2H-gallium phosphide, -0.5% uniaxial strain along [11-20] by SevenNet-0+D3(BJ) (machine-learned potential) => strain energy 0.125 meV/atom, uniaxial normal stress (compression negative) -0.406 GPa
MoSSe, sheet, -1% biaxial strain in its plane by DFT (PBEsol) => strain energy 3.301 meV/atom, average in-plane stress (tensile positive) -1.646 N/m
CsRbCl2 [P4/mmm], +2% biaxial strain in the (001) plane, other dimensions held by DFT (PBE) => strain energy 2.855 meV/atom, average in-plane stress (tensile positive) 0.743 GPa
Nb$_5$N$_6$ [P6$_3$/mcm], -1.5% biaxial strain in the (10-10) plane, other dimensions held by PET-MAD-S 1.6 (machine-learned potential) => strain energy 9.632 meV/atom, average in-plane stress (tensile positive) -9.623 GPa
CoAl [Pmm2], -0.75% uniaxial strain along [001] by EAM (force field) (remark: doubtful: it relaxed to a cell whose proportions differ from the given one's by over 8%) => strain energy 0.229 meV/atom, uniaxial normal stress (compression negative) -0.835 GPa
ZrMoCN [P3m1], +4.5% shear strain between [0001] and [11-20] by MACE-MPA-0 (machine-learned potential) => strain energy 5.318 meV/atom, σ$_{shear}$ 2.610 GPa
Zn$_4$GeSi$_3$N$_8$ [P$\bar{4}$], +1.6% biaxial strain in the (110) plane by DFT (r2SCAN) => strain energy 7.056 meV/atom, average in-plane stress (tensile positive) 6.768 GPa
hexagonal yttrium disilicide, +3% biaxial strain in the (0001) plane, other dimensions held by PET-OMAD-S (machine-learned potential) => strain energy 21.35 meV/atom, average in-plane stress (tensile positive) 5.846 GPa
hexagonal-diamond germanium [P6$_3$/mmc], +2.4% uniaxial strain along [11-20] by DFT (PBEsol) => strain energy 4.575 meV/atom, uniaxial normal stress (compression negative) 2.679 GPa
gray selenium (Se), +2% uniaxial strain along [0001], other dimensions held by r²SCAN+rVV10 (remark: doubtful: it relaxed to a cell whose proportions differ from the given one's by over 8%) => strain energy 2.758 meV/atom, uniaxial normal stress (compression negative) 1.774 GPa
PbSn$_2$Se$_3$ [P$\bar{3}$m1], -4.5% uniaxial strain along [0001] by SevenNet-l3i5 (machine-learned potential) => strain energy 5.917 meV/atom, uniaxial normal stress (compression negative) -1.413 GPa
Bi$_2$Sb$_2$STe$_5$ [Pm], +1.5% uniaxial strain along [100] by PBE+D3(BJ) => strain energy 1.044 meV/atom, uniaxial normal stress (compression negative) 0.714 GPa